Simulation summary

Formula & Space group & Case & Theory & Remark & Result \\
\hline
β-Si$_3$N$_4$(0001) surface with 6.0 NH$_2$ and 6.0 NH groups per nm² & - & surface N atom (bonded to H and Si, and to Hf of the adsorbate; accepting an H bond from N; 0.1 Å above the adsorbate-free surface's top heavy atom) beside the adsorbed product of the step N-Hf(NMe2)3* + N2H4 → N-Hf(NMe2)2(NHNH2)* + HNMe2 (earlier: Hf(NMe2)4 binds at N-H and loses NMe2 as HNMe2), surface concentration Γ = 0.67 nm⁻² & HSE06 ΔSCF on r²SCAN+rVV10 geometries & its lab check passed, but had no case like this; the product may have lower forms & core-level N 1s binding energy (from the vacuum level of the adsorbate-free surface, calibrated to one measured line) 400.34 eV; core-level N 1s binding-energy shift (relative to the substrate's own line) -0.10 eV \\
Pt2CdZn & P4/mmm & - & DFT-PBEsol & not checked against measurements & ballistic conductance per area (across the (001) plane) 0.753 ×10¹⁵ S/m²; ballistic conductance per area (across the (100) plane) 0.652 ×10¹⁵ S/m²; ballistic conductance per area (across the (110) plane) 0.592 ×10¹⁵ S/m²; ballistic conductance per area (across the (101) plane) 0.639 ×10¹⁵ S/m²; ballistic conductance per area (across the (111) plane) 0.613 ×10¹⁵ S/m²; ballistic conductance per area (mean over all planes) 0.659 ×10¹⁵ S/m² \\
Cl at the asymmetric 52.2° grain boundary (3 -4 0)/(2 -11 10) (Σ75) in fcc Rh & - & lowest arrangement found, 3.69 solute atoms per nm² & DFT (r2SCAN) & not checked against measurements; the solute changed the boundary's structure & segregation energy from its most stable site in bulk Rh (negative if bound) (mean per solute atom) -2.60 eV \\
baddeleyite-type HfO$_2$ & - & Re$_{Hf}$, total spin moment of 1 μB in the -4 charge state and 0 μB in the -5 charge state & HISS & an unsure charge correction; such barriers missed their lab check, and real ones can be far lower & classical capture barrier from the configuration-coordinate curves (electron capture at charge -4) 0.01 eV; Marcus capture barrier (electron capture at charge -4) 0.01 eV \\
surface reaction CH$_2$C(N)CHO_ads → CH$_2$C(N)CO_ads + H_ads on single-crystal Cu(111) & - & - & RPBE//rev-vdW-DF2 & not checked against measurements & reaction energy (each species adsorbed separately) 0.88 eV \\
an isolated pair of neutral Mn and As atoms & - & lowest electronic state found, relative to the separate atoms & scalar-relativistic ωB97M-V & not checked against measurements & interaction energy (1.2 Å apart) 42.02 eV; interaction energy (1.3 Å apart) 26.77 eV; interaction energy (1.4 Å apart) 16.60 eV; interaction energy (1.5 Å apart) 10.08 eV; interaction energy (1.6 Å apart) 5.924 eV; interaction energy (1.8 Å apart) 1.607 eV \\
amorphous SiO2 with 4.1 OH per nm² & - & reaction O-H* + SiH3(NSi2H6) → O-SiH3* + disilazane, 1.45 nm² cell & r²SCAN+rVV10 & not checked against measurements; one patch of a glass that a learned potential made; the slab has a lower form & reaction energy (from the separated reactants to the adsorbed products) -1.02 eV; reaction energy (from the separated reactants to the separated products) -0.46 eV; desorption energy of the gaseous product 0.57 eV \\
ZrO$_2$ (Pca2₁) doped with Ge at 6.25% of the cation sublattice & - & ε = 0% (biaxial), (001) film, Zr$_{30}$Ge$_2$O$_{64}$ SQS supercell, uniform P reversal, oxygen moving across the cation planes via a Pbcm structure & DFT (r2SCAN) & not checked against measurements & switching barrier 171.5 meV per formula unit; energy of the reversed state relative to the start, with the dopants left in place 0.3 meV per formula unit; spontaneous polarization (half the charge switched along c) 79.3 μC/cm² \\